Simulation summary

With DFT (PBEsol), we obtain for orthorhombic YCoNi3B (C222) an avg. distance from Co to its 2 NNs of 2.003 Å.